First-principles data

Task: estimate the rev-vdW-DF2 result for Si atom on Ni-terminated δ-Ni2Si(100) with axes b < a < c and a SiCl precoverage of 3.8 nm⁻² (periodic surface cell of 1.05 square nanometres).
Answer: shortest bond from adsorbate Si to surface Ni 2.33 Å and shortest bond from adsorbate Si to surface Si 2.40 Å